rev-vdW-DF2 run on reaction Ni(tmeda)Cl* + AlH3Cl* → NiH(tmeda)Cl* + AlH2Cl* on Al/Ni-terminated NiAl(110), tmeda: tetramethylethylenediamine (remark: this method puts whole depositions too far uphill) finished: reaction energy for separately adsorbed reactants and products = -0.24 eV
rev-vdW-DF2 run on MoOCl4 + Si → MoOCl3 + SiCl reaction with all species adsorbed on Mo(321) (remark: this method puts whole depositions too far uphill) finished: reaction energy for separately adsorbed reactants and products = -0.23 eV
rev-vdW-DF2//r2SCAN+rVV10 run on amorphous InGaZnO4 with 6.9 OH/nm², reaction O-H* + O-Ta(NMe2)4* → (O)2Ta(NMe2)3* + HNMe2 (later ligand exchange; following O-H* + Ta(NMe2)5 → O-Ta(NMe2)4* + HNMe2; the grafted Ta is bonded to two O of the surface), 1.16 nm² simulation cell (remark: not checked against measurements; one patch of a glass that a learned potential made) finished: ΔE_rxn (separated products) = 1.45 eV, E_rxn, adsorbed final state, no desorption = 0.59 eV, desorption energy of the gaseous product = 0.86 eV
r2SCAN+rVV10 run on amorphous WO3 with 4.1 OH per nm² (a model of tungsten's native oxide), reaction Hf(NMe2)4 → HfC8H24N4(H2)* (in which the surface's O-H bond parts, with what it took from the surface in brackets; Hf(NMe2)4 = tetrakis(dimethylamido)hafnium) at a full inhibitor layer of (dimethylamino)trimethylsilane (bound by SiMe3(NMe2) + H* → SiC3H9* + C2H7N; 2.7 per nm²), 1.46 nm² cell (remark: not checked against measurements; one patch of a glass that a learned potential made) finished: reaction energy before product desorption, relative to the separated reactants = 1.14 eV
optB88-vdW//rev-vdW-DF2 run on Nb(CH3NCH2)(a) → Nb(a) + CH3NCH2(a) on the NbSi2(10-12) surface terminated by Si (remark: this method puts whole depositions too far uphill; the surface itself rearranges) finished: reaction energy for separately adsorbed reactants and products = 0.29 eV
rev-vdW-DF2 run on the reaction Hhfac* → hfac* + H* on Rh(111), Hhfac: hexafluoroacetylacetone (enol), hfac: hexafluoroacetylacetonate (remark: not checked against measurements) finished: reaction energy for separately adsorbed reactants and products = -0.07 eV
RPBE//rev-vdW-DF2 run on reaction Ru(acac)2(CO)2* → Ru(acac)(CO)2* + acac* on Al-terminated RuAl(100), acac: acetylacetonate (remark: this method puts whole depositions too far uphill) finished: reaction energy for separately adsorbed reactants and products = -2.31 eV
rev-vdW-DF2//r2SCAN+rVV10 run on bare Ru(0001), reaction C6H13S* → C6H13* + S* at a full inhibitor layer of hexanethiol (bound by HexSH → C6H13S* + ½ H2; 5.7 per nm²), 1.57 nm² cell (remark: r2SCAN+rVV10 missed its lab check on layers' densities and losses; the products may lie far above their lowest places) finished: ΔE_rxn to the adsorbed products = 0.36 eV
rev-vdW-DF2//r2SCAN+rVV10 run on Si(001)-(2×1), otherwise clean, 1 subsurface Ge atom under the site, reaction SiH2Cl* → SiH2* + Cl* (decomposition of an adsorbed fragment; the group's Cl moves to a surface Si atom that is three or more bonds from its site, and its Si atom bonds to a surface Si atom that is two bonds from its site) at the two atoms of one dimer (Si-SiH2Cl and Si-Cl), 2.36 nm² simulation cell (remark: not checked against measurements; a state with two lone dangling bonds may have a lower, spin-polarized form) finished: ΔE_rxn = -0.42 eV
optB88-vdW//rev-vdW-DF2 run on reaction Mo(cyclo[CCHCHCHCHCH])* → Mo* + cyclo[CCHCHCHCHCH]* on Si-terminated hexagonal MoSi2(10-11) (remark: this method puts whole depositions too far uphill) finished: reaction energy for separately adsorbed reactants and products = 1.11 eV
optB88-vdW//rev-vdW-DF2 run on reaction Co(iPr-amd)2* → Co(iPr-amd)* + iPr-amd* on Si-terminated CoSi2(111), iPr-amd: N,N'-diisopropylacetamidinate (remark: this method puts whole depositions too far uphill) finished: reaction energy for separately adsorbed reactants and products = -2.43 eV
RPBE//rev-vdW-DF2 run on the reaction CH3CH(CH3)NCHCNC(CH2)CH2* + O* → CH3CH(CH2)NCHCNC(CH2)CH2* + OH* on Ni(111) (remark: not checked against measurements) finished: reaction energy for separately adsorbed reactants and products = 0.71 eV